Calculated properties

crystal	symmetry	case	method	remark	A(⁹¹Zr) principal value (smallest in magnitude) [MHz]	zirconium-91 principal hyperfine coupling (intermediate in magnitude) [MHz]	⁹¹Zr hyperfine interaction tensor eigenvalue of greatest magnitude [MHz]
monoclinic ZrO2	P21/c	Y on Zr's site next to interstitial H, charge +1, spin 1/2, about C1 symmetry, nucleus: Zr with 7 O at 2.06 to 2.31 Å, 2.13 Å from the atom with the most spin	hybrid DFT (HSE06)	a lower, rearranged state exists; the isotropic part is numerically unsure by about 3 MHz; the isotropic part lacks core polarization	7.18	7.74	8.57